Simulation summary

At the DFT-PBEsol level, Ge2BiGaTe5 [Cm, no. 8] (on the lattice of Ge2BiSbTe5) shows a lowest optical-branch frequency at the BZ center (negative for an imaginary mode) of -90.79 1/cm.

At the DFT-HSE06 level, HfZrMo4 [F-43m, no. 216] shows a lowest optical-branch frequency at the BZ center (negative for an imaginary mode) of 145.0 1/cm.

According to DFT-PBEsol, Sc2GaAl2N5 [R-3m, no. 166] has a lowest optical-branch frequency at the BZ center (negative for an imaginary mode) of 108.6 1/cm, a mean clamped-ion dielectric constant of 8.475 and a n∞ (orientational average) of 2.911.

At the PET-MAD-S 1.6 (machine-learned potential) level, Ti3Nb2Au [P4/mmm] shows a lowest optical-branch frequency at the BZ center (negative for an imaginary mode) of 83.52 1/cm.

At the DFT-r2SCAN level, SrCuIn2Ge [I4mm, no. 107] (on the lattice of SrAuIn2Ge) shows a lowest optical-branch frequency at the BZ center (negative for an imaginary mode) of 71.63 1/cm.

According to SevenNet-l3i5 (machine-learned potential), B7P2Bi3Sb2 [R3m, no. 160] (at 7.5 GPa) has a lowest optical-branch frequency at the BZ center (negative for an imaginary mode) of 36.80 1/cm.

According to DFT-HSE06, Ti2NbC [C2/m, no. 12] has a lowest optical-branch frequency at the BZ center (negative for an imaginary mode) of 53.03 1/cm.

According to rev-vdW-DF2, RuAl2 [Fddd, no. 70] (+1% biaxial strain in the (100) plane, other dimensions held) has a lowest optical-branch frequency at the BZ center (negative for an imaginary mode) of 124.6 1/cm.